{"formula": "SrAgAl", "sg": "P21/c", "xc": "r²SCAN", "E_form [eV per atom]": -0.28}
{"formula": "C9H20N2O4", "sg": "P2_1, #4", "xc": "r²SCAN+rVV10", "E_form [eV per atom]": -0.44}
{"formula": "ScCaS2", "sg": "R-3m, #166", "xc": "r²SCAN", "E_form [eV per atom]": -2.25}
{"formula": "Cu2SrSe2", "sg": "Fddd, #70", "xc": "r²SCAN", "E_form [eV per atom]": -0.94}
{"formula": "CrNaSeS", "sg": "R3m, #160", "xc": "r²SCAN", "E_form [eV per atom]": -1.18}
{"formula": "potassium sesquioxide", "sg": "Cc, #9", "xc": "r²SCAN", "E_form [eV per atom]": -1.04, "lab value": "K2O3 (phase not stated): formation enthalpy -523 kJ/mol (298.15 K)"}
{"formula": "HgLiPO4", "sg": "I-4, #82", "xc": "r²SCAN", "E_form [eV per atom]": -1.92}
{"formula": "Ga3CuIr", "sg": "C2/m, #12", "xc": "r²SCAN", "E_form [eV per atom]": -0.30}